DFT results

a parallel bilayer of WSe2 with its upper layer shifted 5/12 of the cell's long diagonal from AbA AbA stacking (at +1% biaxial strain, sites lettered from the bottom, anions in capitals, AbA BcB is at 1/3) was studied in r²SCAN+rVV10 (remark: not checked against measurements), where its relative energy with respect to AbA BcB stacking equals 8.62 meV per unit cell, its interlayer distance between facing atomic planes equals 3.322 Å and its electrostatic potential of the top vacuum region relative to the bottom one equals -32.9 mV.
Within ωB97M-V//ωB97X-D3(BJ), the Hf + O⁺ dissociation channel of gas-phase HfO⁺ (remark: not checked against measurements; includes a large, rough spin-orbit shift; an atom's spin-orbit lowering may be too small) is found to have a dissociation energy at 0 K of 14.01 eV.
Within HSE06 hybrid DFT, the F_O-Sn_Si associate in alpha-quartz SiO2 (charge 0, spin 1/2, about C1 symmetry, nucleus: O with 1 Si at 1.59 Å and 1 Sn at 1.97 Å, 1.97 Å from the atom with the most spin) is found to have an isotropic ¹⁷O HFCC of -49.0 MHz, an axial component of the ¹⁷O hyperfine tensor, (A∥ − A_iso)/2 of -16.8 MHz, a CQ(¹⁷O) of -4.89 MHz, an EFG asymmetry parameter η of 0.68, an atomic spin population (Voronoi partitioning) of 0.096 electrons and an integrated s spin density inside the atomic PAW sphere of 0.006 electrons.
A C atom (bonded to 3 H and N; one of 4 alike) of gaseous tetrakis(ethylmethylamido)titanium (Ti(NEtMe)4) (gas phase, single molecule) was studied in HSE06 ΔSCF on r²SCAN+rVV10 geometries, where its vacuum-referenced C 1s core-level binding energy calibrated against one experimental peak equals 290.66 eV and its ΔEB(C 1s) relative to C bound to 4 H in CH4(g) equals -0.19 eV.
the reaction Ru(C6H6)(chd)* → Ru(C6H6)* + chd* on Ru(10-15) (chd: 1,3-cyclohexadiene) was studied in optB88-vdW//rev-vdW-DF2 (remark: the same calculation in rev-vdW-DF2 missed its lab check; the barrier may be too low, as DFT didn't follow the whole path; DFT didn't follow the whole path), where its activation energy from the adsorbed reactant equals 0.22 eV and its apparent activation energy relative to the gas-phase reactant equals -3.57 eV.
Within rev-vdW-DF2//r²SCAN+rVV10, the reaction H(g) → H(surface) on initially bare Ni(111), after adsorbing 1.6 H per nm² (0.62 nm² cell) (remark: r2SCAN+rVV10 missed its lab check) is found to have a cumulative average reaction energy up to this coverage, starting from zero of -2.96 eV.
CuInP2S6-type monolayer CuInP2S6 (at -1% biaxial strain, in a form with the mobile ion in the middle plane, moved towards the other metal, on the polar form's lattice) was studied in r²SCAN+rVV10 (remark: not checked against measurements), where its ΔE relative to the polar state equals 212.10 meV per 10-atom cell.
Within transition-state theory on RPBE//r²SCAN+rVV10, the reaction O2 → O* + O* (dissociative adsorption) on pristine Rh(111) surface (0.99 nm² simulation cell) (remark: r2SCAN+rVV10 missed its lab check on barriers; its electronic state is in doubt; r2SCAN+rVV10's magnetism here may be an artefact) is found to have a log10 of the rate constant in s⁻¹ from the adsorbed state at 100 °C of 11.8.
H interstitial in amorphous InGaZnO4 (cooling rate 3 K/ps) (+1 charge, hydroxyl H on an O linked to Ga at 1.90, 2.03 Å, next O at 1.84 Å from H) was studied in r2SCAN meta-GGA (remark: a learned potential made the glass; this method's wavenumbers just missed their lab check), where its harmonic ν(O-H) equals 3474 cm-1, its d(O–H) equals 0.978 Å and its q_Bader(H) equals 0.62 e.
Within r²SCAN-D4//ωB97X-D3(BJ), the gas-phase dissociative ionization e⁻ + InCl(OEt) → In(OEt) + Cl⁺ + 2 e⁻ (remark: not checked against measurements) is found to have a thermodynamic threshold energy at 0 K of 15.29 eV.
the second intermediate in the cleavage of the Si–O bond of the SiO2 cluster model Si(OSiH3)2F-OSiH3 by HF2⁻ in aqueous solution (3 further explicit waters, etchant at 1 mol/L, associative path; at this point: adduct) was studied in B3LYP-D4/C-PCM, where its length of the Si–O bond to the leaving group equals 1.925 Å.
Within transition-state theory with Eckart tunneling on PW6B95-D3(BJ)//ωB97X-D3(BJ), the reaction of Pt(CH2CHCH2)2 with SiH4 to form Pt(CH2CHCH2)(SiH3) and CH3CHCH2 in the gas phase (remark: not checked against measurements; part of the path wasn't followed, so the barrier may be higher; the pair may be trapped as a complex) is found to have a log10(k∞/cm³ molecule⁻¹ s⁻¹) at 100 °C of -19.0, a log10(k∞/cm³ molecule⁻¹ s⁻¹) at 200 °C of -17.5, a log10(k∞/cm³ molecule⁻¹ s⁻¹) at 300 °C of -16.5 and a log10(k∞/cm³ molecule⁻¹ s⁻¹) at 400 °C of -15.8.
Within PBEsol + Landauer transport, Cl at the Σ5 (001) twist grain boundary in fcc Cu (substituting for Cu, 3.13 solute atoms per nm²) (remark: the same calculation in r2SCAN missed its lab check on pure metals' clean boundaries; the solute changed the boundary's structure; may not be converged) is found to have a solute contribution to the specific grain boundary resistance of 0.403 fΩ m², a RA product of 0.564 fΩ m², a mean electron reflectance of 38.5 % and an areal Landauer conductance of 0.6824 ×10¹⁵ S/m².
The reaction Al(acac)3* → Al vacancy + Al(acac)3(g) at a top Al atom (originally bonded to 3 F and 3 O) on fluorinated (0001)-oriented alpha-phase Al2O3, fluorine areal density 10.2×10¹⁴ cm⁻² (on a reconstructed surface, cell area 1.37 nm²) was studied in RPBE//r²SCAN+rVV10 (remark: not checked against measurements; a state may be metastable; crowded by its periodic images; the starting site has a lower form; the surface has many rebuilt forms, and lower ones may exist), where its desorption energy (E_des) of the etch product equals 0.84 eV.
Within r²SCAN+rVV10, pseudomorphic V/Zn(0001) (2 ML) is found to have an E_vac − EF of 5.28 eV, a nearest-neighbour distance between first-layer atoms and substrate Zn atoms of 2.70 Å, a Bader atomic charge averaged over the first layer of 0.23 e, an absolute Hirshfeld spin moment per atom of the top layer of 0.00 μB and a first moment of the top layer's d-projected DOS relative to EF of 0.74 eV.
the loss of F⁻ from WF4Cl on gas-phase electron attachment to leave neutral WF3Cl was studied in CCSD(T)//ωB97X-D3(BJ) (remark: not checked against measurements; a ground state's spin is unsure), where its thermodynamic threshold energy at 0 K equals 1.41 eV.